Compound  Space group  Method  Magnetization M [μ_B/atom]
manganese platinum hydride MnPtH6  R-3  DFT-LDA  0.0